First-principles data

formula  case  functional  net Bader charge on the adsorbate's original atoms [e]  ΔΦ_ads [eV]  adsorbate spin magnetic moment from Hirshfeld partitioning (absolute value) [Bohr magnetons]
XeF2 adsorbed on the clean Co(0001) surface  coverage 1.19 per nm², reacted: split into Xe (unbound) and 2 × F (on Co), 2 Xe-F bonds opened  r2SCAN+rVV10  -1.40  -0.16  0.20